Calculated properties

PBEsol gives a (11-20)-oriented surface of hexagonal tungsten disilicide (P6₂22) (film thickness 3.1 Å) a ⟨d_NN⟩ of 2.399 Å, a film thickness (nucleus to nucleus) of 2.760 Å and a minimum nearest-neighbour distance of 2.308 Å.

PBEsol predicts that a (010)-oriented surface of Ge₂N₂O (Cmc2₁) (film thickness 8.7 Å) has a ⟨d_NN⟩ of 1.787 Å, a film thickness (nucleus to nucleus) of 7.297 Å and a minimum nearest-neighbour distance of 1.740 Å.

LDA gives the (001) surface of rutile HfO2 (P42/mnm) (6.4 Å film) a ⟨d_NN⟩ of 1.930 Å, a film thickness (nucleus to nucleus) of 4.897 Å and a minimum nearest-neighbour distance of 1.908 Å.

PBE predicts that a (010)-oriented surface of As₃Ga₄InSb₂ (Imm2) (film thickness 4.3 Å) has a ⟨d_NN⟩ of 2.519 Å, a film thickness (nucleus to nucleus) of 3.962 Å and a minimum nearest-neighbour distance of 2.423 Å.

PBE gives a (100)-oriented surface of AuGeSc (P4/nmm) (film thickness 11.9 Å) a ⟨d_NN⟩ of 2.735 Å, a film thickness (nucleus to nucleus) of 9.750 Å and a minimum nearest-neighbour distance of 2.648 Å.

r²SCAN predicts that a (11-20)-oriented surface of LaNi₂Si (R-3m) (film thickness 8.0 Å) has a ⟨d_NN⟩ of 2.454 Å, a film thickness (nucleus to nucleus) of 6.281 Å and a minimum nearest-neighbour distance of 2.290 Å.

PBEsol gives a (001)-oriented surface of β-cobalt (film thickness 12.1 Å) a ⟨d_NN⟩ of 2.424 Å, a film thickness (nucleus to nucleus) of 10.29 Å and a minimum nearest-neighbour distance of 2.405 Å.

PBEsol predicts that a (11-20)-oriented surface of CSi₃ (R3m) (film thickness 8.2 Å) has a ⟨d_NN⟩ of 1.995 Å, a film thickness (nucleus to nucleus) of 8.005 Å and a minimum nearest-neighbour distance of 1.824 Å.